Q: What does revPBE give for Sc2Ge2S5 (P-3m1)?
A: The effective mass of electrons is 0.39 m0.

Q: What does r²SCAN give for trigonal ordered Mg0.375Zn0.625O (P3m1, #156) (P3m1 order with 12% unlike pairs)?
A: The calculated direct gap E_g,dir is 1.618 eV.